DFT results

orthorhombic Sn₂Cd₂S₃Te (Amm2)
functional: r2SCAN+rVV10
remark: doubtful: it relaxed to a cell whose proportions differ from the given one's by over 8%
ΔEf: -0.4 eV/atom

cubic AlAuHf (F-43m)
functional: HSE06
calculated direct band gap: 1.136 eV

orthorhombic ZrHf₂N (Cmmm), +1.2% uniaxial strain along [010]
functional: rMS-RPBEl
volume per atom: 18 A^3/atom

monoclinic Zn₃Mg₃S₂Se₄ (Cm), -1% uniaxial strain along [010]
functional: HSE06
volume per atom: 23 A^3/atom

monoclinic MoNbSi₄ (C2/m)
functional: HSE06
volume per atom: 14 A^3/atom

Sc3LaAl8 (P3m1)
functional: PBEsol
volume per atom: 19 A^3/atom

rhombohedral ZrLuN₂ (R-3m)
functional: r²SCAN
bulk resistivity at room temperature: 14 μΩ-cm

orthorhombic AlGaN₂ (Pmc2₁), -3% biaxial strain in the (001) plane
functional: DD-RSH-CAM
calculated band-gap energy: 5.2 eV